1. C2TaTi (Pmmn, orthorhombic), vanadium substituting for Ti, sublattice concentration 1/8: DFT-PBEsol substitution energy 1.17 eV
2. AlBP2 (P-4m2, tetragonal), Zn substituting for Al, sublattice concentration 1/8: PBE+D3 (remark: doubtful: it includes the strain energy of another functional's geometry) substitution energy 0.98 eV
3. NiSi2 (Fm-3m), As substituting for Si, 1 in 16: DFT-PBE substitution energy 0.75 eV
4. Mo3S8Ta (P-6m2, hexagonal), Re substituting for Mo (site 1 of 2), sublattice concentration 1/9: PBE+D3(BJ) substitution energy 1.50 eV
5. GaInO6Sc2 (R3, rhombohedral), Cd substituting for Ga, sublattice concentration 1/4: DFT-r2SCAN (remark: doubtful: it includes the strain energy of another functional's geometry) substitution energy 4.05 eV
6. W3MoS8 (P-6m2), Sc substituting for Mo, 1 in 4: r2SCAN+D3(BJ) substitution energy 0.51 eV
7. CrC (Fm-3m), Nb substituting for Cr, 1 in 16: DFT-PBEsol (remark: doubtful: it includes the strain energy of another functional's geometry) substitution energy -0.52 eV
8. AlGa2N4Sc (P-42m, tetragonal), Ge substituting for Sc, sublattice concentration 1/4: DFT-PBEsol substitution energy 3.55 eV
9. LaP12Ru4 (Im-3, cubic), Ir substituting for Ru, sublattice concentration 1/8: DFT-PBEsol substitution energy -0.88 eV
10. ordered GeS0.5Te0.5 (Cm, monoclinic), C substituting for Ge (site 4 of 4), sublattice concentration 1/16: SevenNet-0 (machine-learned potential) (remark: doubtful: it relaxed to a cell whose proportions differ from the given one's by over 8%) substitution energy 3.14 eV
11. beta-O7Si2Y2, Sb substituting for Si, sublattice concentration 1/6: DFT-PBE (remark: doubtful: it includes the strain energy of another functional's geometry) substitution energy 6.32 eV
12. SbTeTh (P4/nmm, tetragonal), Ba substituting for Th, sublattice concentration 1/8: MACE-MPA-0 (machine-learned potential) substitution energy -0.22 eV